First-principles data

Formula & System & Method & Shortest F-Rh distance from the solute [Å] & Bader charge of the F solute [e] & Hirshfeld magnetic moment on the F solute atom [μB] & Voronoi volume of the F solute [Å^3] \\
\hline
F at the Σ9 (221)[1-10] symmetric tilt grain boundary in fcc Rh & most stable site, one solute atom per 0.87 nm² & r2SCAN & 2.06 & -0.68 & 0.00 & 15.1 \\